First-principles data

Task: estimate the RPBE-D3//r2SCAN+rVV10 result for ZnMe2 adsorbed on Si0.5Ge0.5(100)-(2×1), with one H on each dimer atom (0.82 intact molecules per nm²) (remark: not checked against measurements; one random arrangement of the alloy; at best metastable, as a reacted form is lower in r2SCAN+rVV10).
Answer: binding energy to the surface (negative if bound) -0.42 eV

Task: estimate the rev-vdW-DF2 result for SiMe4 adsorbed on bare Cu(111) (1.14 intact molecules per nm²) (remark: the same calculation in r2SCAN+rVV10 missed its lab check).
Answer: binding energy to the surface (negative if bound) -0.37 eV

Task: estimate the r2SCAN+rVV10//rev-vdW-DF2 result for Ni(Me-amd)2 adsorbed on Al/Ni-terminated NiAl(110) (Me-amd: N,N'-dimethylacetamidinate) (remark: the same calculation in rev-vdW-DF2 missed its lab check).
Answer: ΔE_ads (negative for stable adsorption) -3.45 eV and formation energy referenced to solid Ni and gas-phase CH4, NH3 and H2 8.24 eV

Q: What does rev-vdW-DF2 give for IrF4 adsorbed at the (011) face of IrSi with Si termination (axis convention b < a < c) (remark: this method missed its lab check; some starts fell apart, so it may be short-lived)?
A: The ΔE_ads (negative for stable adsorption) is -4.53 eV and the formation energy with Ir(s), HF(g) and H2(g) as reference states is 0.26 eV.

Q: What does ωB97M-V//r2SCAN+rVV10 give for W(NtBu)2(NMe2)2 adsorbed on amorphous Si3N4 with 4.3 NH2 and 4.3 NH per nm² (0.43 intact molecules per nm²) (remark: not checked against measurements; partly dissociated, with a bond stretched by over 18%; one small patch, and a learned potential made the glass; the surface is metastable, as it has a lower form; a bond of the surface opens)?
A: The binding energy to the surface (negative if bound) is -1.62 eV.

Q: What does RPBE-D3//r2SCAN+rVV10 give for AlEt3 adsorbed on bare anatase TiO2(101) (0.86 intact molecules per nm²) (remark: not checked against measurements; counts from the monomer, though the vapour can be largely dimers; at best metastable, as a reacted form is lower in r2SCAN+rVV10)?
A: The binding energy to the surface (negative if bound) is -1.77 eV.

Q: What does RPA+rSE@PBEsol//r2SCAN+rVV10 give for the NH3/amorphous SiO2 adsorption system, dried surface with strained, exposed silicon and 1.4 free OH per nm² (0.69 intact molecules per nm²) (remark: the same calculation in CCSD(T)-corrected RPA+rSE missed its lab check; one small patch, and a learned potential made the glass; the surface is metastable, as it has a lower form)?
A: The binding energy to the surface (negative if bound) is -1.55 eV.

Q: What does r2SCAN+rVV10 give for BCl3 adsorbed on the hydroxylated bixbyite Y2O3 (111) surface (3.1 bridging OH nm⁻²) (0.52 intact molecules per nm²) (remark: not checked against measurements)?
A: The binding energy to the surface (negative if bound) is -3.53 eV.

Task: estimate the r2SCAN+rVV10 result for GeH4(ads) on bare monoclinic-phase HfO2(-111) (0.76 intact molecules per nm²) (remark: not checked against measurements).
Answer: binding energy to the surface (negative if bound) -0.48 eV

Q: What does r2SCAN+rVV10 give for tBuCOOH adsorbed on bare TiN(100) (coverage 0.86 per nm², intact) (remark: this method missed its lab check; at best metastable, as a reacted form is lower in r2SCAN+rVV10)?
A: The binding energy to the surface (negative if bound) is -1.31 eV.

Q: What does ωB97M-V//r2SCAN+rVV10 give for 1,2,4-triazole adsorbed on hydroxylated α-Al2O3(0001), with 15.3 bridging OH per nm² (0.73 intact molecules per nm²) (remark: not checked against measurements)?
A: The binding energy to the surface (negative if bound) is -0.82 eV.

Q: What does vdW-DF2 give for SiH(NMe2)3 adsorbed on Ru(0001), with a quarter layer of O in hcp hollows (2×2) (0.99 intact molecules per nm²) (remark: not checked against measurements; at best metastable, as a reacted form is lower in r2SCAN+rVV10)?
A: The binding energy to the surface (negative if bound) is -0.98 eV.